Simulation summary

With ωB97M-V//r²SCAN+rVV10 with a CCSD(T) cluster correction, we obtain for the reaction O-H* + GaEt3 → O-GaEt2* + C2H6 (first ligand exchange) on SiO2(101) surface (α-cristobalite) bearing 4.9 OH/nm² as single silanols (in-plane supercell area 1.63 nm²) (remark: r2SCAN+rVV10 missed its lab check on barriers) an E_a from the adsorbed state of 0.91 eV, a relative energy of the transition state (zero = separated reactants) of -0.10 eV, an activation energy of the reverse reaction starting from the adsorbed products of 1.79 eV and an overall energy barrier including desorption (largest rise from any state to a later one) of 0.91 eV.